Computed values

[PET-MAD-S 1.6 (machine-learned potential)] tetragonal Pb2ZnTe3 (I4/mmm): bulk modulus = 33 GPa
[SevenNet-l3i5 (machine-learned potential)] trigonal BiInGa2O6 (P-3m1): bulk modulus = 156 GPa
[SevenNet-0 (machine-learned potential)] rhombohedral TiCrCo2Sb2 (R3m): bulk modulus = 110 GPa
[GFN1-xTB (tight binding)] zincblende AlP: bulk modulus = 70 GPa; vs measured: bulk modulus 95 GPa
[PET-OMat-S (machine-learned potential)] orthorhombic FeNiB (Ima2): bulk modulus = 239 GPa
[PET-OMat-S (machine-learned potential)] monoclinic Ir2Ni2SiGe3 (Pm): bulk modulus = 159 GPa
[MACE-MPA-0 (machine-learned potential)] monoclinic HfVO4 (P21/c): bulk modulus = 217 GPa
[GGA-PBE] face-centered cubic Ir: bulk modulus = 359 GPa; vs measured: bulk modulus 363 GPa